Calculated properties

With r2SCAN meta-GGA, we obtain for Na2SnTeO6 [P-31c] a magnetization M of 0.00 μB/atom.

Calculations on Ni2AlSi [Fm-3m] with r2SCAN meta-GGA yield a magnetization M of 0.00 μB/atom.

Calculations on AlHSe [C2/m] with r2SCAN+rVV10 yield a magnetization M of 0.00 μB/atom.

With r2SCAN+D3, we obtain for Bi2Se2ICl [P21/m] a magnetization M of 0.00 μB/atom.

Calculations on Cs2KIrF6 [Fm-3m] with r2SCAN meta-GGA yield a magnetization M of 0.00 μB/atom.

With PBE+D3, we obtain for Si(NH3)H3I [Pmn21] a magnetization M of 0.00 μB/atom.

Calculations on VWCl6 [P-31m] with r2SCAN+U+rVV10 yield a magnetization M of 0.00 μB/atom.

With DFT (PBE), we obtain for Y8Th3Co6Cd2 [Cm] a magnetization M of 0.00 μB/atom.

Calculations on NaInPo2 [Pna21] with r2SCAN+rVV10 yield a magnetization M of 0.00 μB/atom.

With r2SCAN+U, we obtain for CsNiF3 [R-3m] a magnetization M of 0.00 μB/atom. Experimentally, CsNiF3 (phase not stated) has a saturation moment per atom of 0.12 μB (4.2 K, not the form ordering near 2.7 K).

With r2SCAN+U, we obtain for FeTi4(PO4)6 [R-3] (remark: the magnetic order is undecided) a magnetization M of 0.11 μB/atom.

Calculations on ZnMoF6 [R-3] with r2SCAN+U (remark: the magnetic order is undecided) yield a magnetization M of 0.25 μB/atom.

Calculations on orthorhombic ZrRuP with r2SCAN meta-GGA yield a magnetization M of 0.00 μB/atom.

With r2SCAN meta-GGA, we obtain for Sb2O5 [Ima2] a magnetization M of 0.00 μB/atom.

With r2SCAN+rVV10, we obtain for Cr(OH)3 [P1] a magnetization M of 0.00 μB/atom.

Calculations on Sr3YCo2O8 [Amm2] with r2SCAN meta-GGA yield a magnetization M of 0.35 μB/atom.

Calculations on Ca4Zr3Nb2F30 [C2/m] with PBE0 yield a magnetization M of 0.00 μB/atom.

Calculations on Sr8Cu3In4N5 [Immm] with r2SCAN meta-GGA yield a magnetization M of 0.00 μB/atom.

With DFT (PBE), we obtain for Ge2SiO6 [Fdd2] a magnetization M of 0.00 μB/atom.

Calculations on Sb [Imma] with r2SCAN+rVV10 yield a magnetization M of 0.00 μB/atom.

Calculations on P4Br3Cl11 [R3] with r2SCAN+D4 yield a magnetization M of 0.00 μB/atom.

Calculations on cubic spinel ZnV2O4 with DFT (PBE) yield a magnetization M of 0.00 μB/atom.

With DFT (PBE), we obtain for Mn2Ga [P6/mmm] a magnetization M of 0.00 μB/atom. In experiments on Mn2Ga (D022, I4/mmm), the saturation moment per atom is 0.47 μB.

Calculations on ZrBe2H2 [P-3m1] with DFT (PBE) yield a magnetization M of 0.00 μB/atom.